Computed values

compound  symmetry  case  method  remark  result
4H-SiC  P63mc  Zn on Si's site, on the 2b site with 4 C neighbours at a mean 1.89 Å  r2SCAN  this charge state isn't settled  zinc Bader net charge at a total defect charge of 0 0.88 e
solid Ru(C7H7O)(C5H5) (C7H7O has SMILES CC([O-])=C1C=CC=C1)  -  molecular crystal, space group P21/c, Z = 4 in the primitive cell  r²SCAN+rVV10//rev-vdW-DF2  the same calculation in rev-vdW-DF2 missed its lab check on differences between like compounds  magnitude of the static lattice energy (vibrations neglected) 119.3 kJ mol⁻¹; ΔH_subl at 298 K (est., static energy less 2RT) 114.3 kJ mol⁻¹
amorphous In-Ga-Zn oxide (In:Ga:Zn = 2:1:1)  -  O atom (neighbours Ga at 1.81 Å (which has 4 O), Zn at 1.93 Å (4 O), Zn at 1.98 Å (4 O)), defect-free, quenched sample 3, 1 eV broadening, energy scale calibrated to ZnO's measured peak  r²SCAN with half a core hole  not checked against measurements; a learned potential made the glass  O K-edge XANES peak height (absolute cross section, peak 1 of 4) 1.16 Mb; peak absorption cross section at the oxygen K edge (2nd peak out of 4) 0.99 Mb; O K-edge absorption cross section at the 3rd of 4 peaks 0.80 Mb; O K-edge XAS peak cross-section (peak 4 of 4) 0.43 Mb
In at the Cu Σ3 (112)[1-10] symmetric tilt GB (fcc)  -  solute coverage of one atom per 0.63 nm²  r2SCAN  this method missed its lab check  segregation energy at the most stable site, relative to a substitutional site in bulk Cu (negative = favorable segregation) -0.37 eV
reaction of adsorbed SiH4 with adsorbed I to form adsorbed SiH3 and adsorbed HI on the Si-terminated (10-12) facet of TaSi2  -  -  harmonic transition-state theory on r²SCAN+rVV10//rev-vdW-DF2  the same calculation in rev-vdW-DF2 missed its lab check on barriers; the barrier may be far too high, as the path may not begin at the reactant's lowest pose  log10 of the site-normalized backward rate constant in s⁻¹ at unit coverages, 300 °C 9.3
gaseous SOF2⁺  -  doublet, cation of: thionyl fluoride  ωB97X-D3(BJ)  -  harm. freq. (mode 1/6, ascending) 388 cm-1; harm. freq. (mode 2/6, ascending) 402 cm-1; harm. freq. (mode 3/6, ascending) 452 cm-1; harm. freq. (mode 4/6, ascending) 907 cm-1; harm. freq. (mode 5/6, ascending) 982 cm-1; harm. freq. (mode 6/6, ascending) 1270 cm-1
rutile titania  P42/mnm, no. 136  Sn at the Ti position  HSE06  a charge may not be stable  most positive stable charge 2 e
an O vacancy with added NH near the interface of Si4O5N2 on Si(001)  -  0.3 Å into the amorphous Si4O5N2 from interface 1  HSE06  one site in one model; one charge is only metastable; the passivant doesn't stay bonded at the defect; its rebonding leaves an atom further out short of a bond; this method missed its lab check  (0/-2) charge transition level above the Si VBM 2.44 eV
diamond cubic elemental silicon  Fd-3m, no. 227  interstitial Cl atom, spin-polarized, total moment 0 μB at charge state +1 and 1 μB at charge state 0  HSE06  depends on the cell's size  ΔQ in the one-dimensional configuration coordinate diagram (+1/0) 0.58 amu^½ Å; largest shift in atomic position between the relaxed +1 and 0 charge states 0.05 angstrom
one extra H2O molecule (intact or dissociated into two OH groups) in low-density a-InGaZnO4 (5.53 g/cm³)  -  at a site beside a void where it rests at charge 0 as two hydroxyls, with O bonded to Ga at 1.97 Å, Zn at 2.01 Å, and O bonded to Ga at 1.90 Å, Ga at 1.91 Å, Fermi level at the conduction band minimum, against water vapour  HSE06  a learned potential made the glass; not checked against measurements, and a related check on crystals missed; without dispersion; one site in one model; includes a lasting rearrangement of the glass  energy of formation for charge state 0 -0.85 eV
α-cristobalite SiO2(101) with 4.9 single silanols per nm²  -  surface O atom (bonded to H and Si, and to Ta of the adsorbate; donating an H bond to O; 0.1 Å below the adsorbate-free surface's top heavy atom) beside the adsorbed product of the step O-H* + TaCl5 → O-TaCl4* + HCl, coverage 0.61 per nm²  r²SCAN on r²SCAN+rVV10 geometries  the product may have lower forms  Bader effective charge of oxygen in the ground state -1.47 e; QTAIM charge of O in the presence of the core hole, including the hole's charge -0.92 e
MoSi2 (moly disilicide)  I4/mmm, no. 139  (110) stacking fault, translation vector 1/4[1-11], at a constant stress giving 3% contraction along the plane normal, with the work against it counted  RPBE on r²SCAN geometries  the same calculation in r2SCAN missed its lab check  fault energy per unit area 149 mJ/m²
gas-phase dissociative electron attachment e⁻ + Sn(iPr)(NMe2)3 → Sn(iPr)(NMe2)2 + NMe2⁻  -  -  r²SCAN-D4//ωB97X-D3(BJ)  not checked against measurements  thermodynamic threshold (T = 0 K) 1.66 eV
clean TiN (100) facet  -  reaction Mo(C6H6)2 → C12H11Mo* + H* (by C-H scission, on the surface's metal atoms) at a full inhibitor layer of acetic acid (bound by AcOH → C2H3O2* + ½ H2; 5.6 per nm²), surface cell area 1.78 nm², p = 10 Pa  transition-state theory on optB88-vdW//r²SCAN+rVV10  not checked against measurements; from a constrained structure, not a true saddle; with estimated vibrations  log10(k/s⁻¹) from the adsorbed state at 250 °C -30.0
elementary step CH3C(CH3)NH* + * → CH3C(CH3)N* + H* on Mo(111)  -  -  optB88-vdW//rev-vdW-DF2  not checked against measurements  reaction energy for separately adsorbed reactants and products -0.41 eV
aqueous cleavage of the Si-O bond of SiF3-OB(OH)3⁻ (a cluster model of borosilicate glass) by HF with H3O⁺  -  3 extra explicit H2O, [preassociated etchant] = 1 M, associative mechanism  ωB97M-V/C-PCM//B3LYP-D4  this method missed its lab check  ΔG‡ of TS4 (H transfer) measured from the separated reactants at 25 °C -44.2 kJ mol⁻¹; Gibbs free energy of the fourth intermediate (adduct) relative to the separated reactants at 25 °C -47.6 kJ mol⁻¹; G(TS5, Si–O cleavage) − G(separated reactants) at 25 °C -37.5 kJ mol⁻¹; Gibbs free energy of the product complex relative to the separated reactants at 25 °C -51.7 kJ mol⁻¹
a parallel bilayer of H-MoTe2 sliding from AbA BcB to AbA CaC stacking  -  at -2% biaxial strain, sites lettered from the bottom, anions in capitals  r²SCAN+rVV10  not checked against measurements  maximum interlayer shear stress 400 MPa; C11 (2D, monolayer) 105.5 N/m; C12 (2D, monolayer) 22.3 N/m
the reaction Mo(C6H6)* → Mo* + C6H6* on Mo/N-terminated β-Mo2N(001)  -  -  optB88-vdW//rev-vdW-DF2  the same calculation in rev-vdW-DF2 missed its lab check; DFT didn't follow the whole path  activation energy from the adsorbed reactant 0.57 eV
CoSi2  Fm-3m  free-standing 1.23 nm thick (111) film, 12 atomic layers, both faces Si-terminated and cut 0.77 Å above the next Co layer, with 8.2 N atoms/nm² adsorbed in an ordered layer on the top face, 300 K, current along [10-1], by projection on atomic spheres  r2SCAN  the adsorbed layer is unstable against desorbing as molecules  ballistic conductance fraction on the N adatoms 4.8 %; proportion of the total ballistic conductance G_bal in atomic plane 1 from the top (a plane of silicon) 2.7 %; proportion of the total ballistic conductance G_bal in atomic plane 2 from the top (a plane of cobalt) 14.4 %; proportion of the total ballistic conductance G_bal in atomic plane 3 from the top (a plane of silicon) 2.2 %; proportion of the total ballistic conductance G_bal in atomic plane 4 from the top (a plane of silicon) 2.0 %; proportion of the total ballistic conductance G_bal in atomic plane 5 from the top (a plane of cobalt) 16.3 %
organosilicate glass (SiCOH) with 25% of its bridges as Si-CH2-Si (Si32C16O48H32 model)  -  reaction Si-O + HBr → Si-Br + H-O of one molecule with one Si-O bond, saddle-point geometry for one typical bond, originally r(Si–O) = 1.62 Å, θ(Si–O–Si) = 136°, CN(attacked Si) = 4 O, CN(leaving O) = 2 Si  r²SCAN+rVV10  the glass is a bond-switching model; the attacked bond doesn't fully break  q_Bader(attacked Si) 3.17 e; atoms-in-molecules (AIM) net charge of the leaving oxygen -1.52 e; AIM charge on the bromine atom from the reactant molecule -0.68 e; net atomic charge of the transferred H from Bader analysis 0.66 e
SiH(NMe2)3 adsorbed on bare AlN(10-10)  -  coverage 1.08 per nm², intact  r²SCAN+rVV10  not checked against measurements; at best metastable, as a reacted form is lower in r2SCAN+rVV10  E_ad (negative values indicate attraction to the surface) -2.57 eV
the gas-phase dissociative ionization e⁻ + HfH2F → HfHF + H⁺ + 2 e⁻  -  -  CCSD(T)//ωB97X-D3(BJ)  not checked against measurements; a structure keeps a stray imaginary mode  thermodynamic threshold (T = 0 K) 16.72 eV
bare (0001) surface of α-Al2O3  -  Co atom (bonded to 7 C) of intact adsorbed CoCp(CO)2, 0.73 nm⁻² coverage  r²SCAN ΔSCF on r²SCAN+rVV10 geometries  not checked against measurements; less sure, as electrons probably drifted into a level that the hole pulls down; less sure for a transition metal in a compound  core-level Co 2p3/2 binding-energy shift (relative to Co bonded to 7 C in gaseous CoCp(CO)2) 0.58 eV; final-state (screening) part of the Co 2p3/2 shift (relative to Co bonded to 7 C in gaseous CoCp(CO)2) -1.02 eV
the gas-phase dissociation (CF3CO)2O⁻ → CF3C(O)OCO⁻ (as loosely held pieces) + CF3  -  parent molecule: trifluoroacetic anhydride  ωB97M-V//ωB97X-D3(BJ)  not checked against measurements  ΔE_diss(0 K) 0.83 eV